DFT results

With r2SCAN+rVV10, we obtain for a surface Zr atom (bonded to 7 O, and to O of the adsorbate; 1.2 Å below the adsorbate-free surface's top heavy atom) beside intact adsorbed dicobalt hexacarbonyl tert-butylacetylene on hydroxylated m-ZrO2(-111) slab with 4.5 bridge-bonded OH per nm² of surface (areal coverage of 0.75 per square nanometer) (remark: at best metastable, as a reacted form is lower) a Zr-O bond length (min) of 2.08 angstrom, a max. Zr-O bond distance of 2.42 angstrom and a Zr–O bond length to the adsorbate of 2.71 angstrom.